Simulation summary

r2SCAN+rVV10 run on clean (001)-oriented monoclinic HfO2 surface, surface Hf atom (bonded to 6 O and H; 1.0 Å below the adsorbate-free surface's top heavy atom) beside reacted Si2H6 (split into H5Si2 (on Hf and O) and H (on Hf)), surface coverage 0.95 nm⁻² (remark: the surface is metastable, as it has a lower form; other products may be lower) finished: minimum Hf–O bond length = 2.01 angstrom, largest bond length d(Hf–O) = 2.65 angstrom, length of the Hf–H bond = 2.13 angstrom